formula & symmetry & method & electron effective mass [m_e] & measured \\
\hline
rhombohedral ordered GaP0.4As0.6 & R3m & PBE & 0.04 & - \\
wurtzite AlSb & P63mc & GLLB-SC & 0.17 & AlSb (zincblende, F-43m): electron mass = 0.39 m_e \\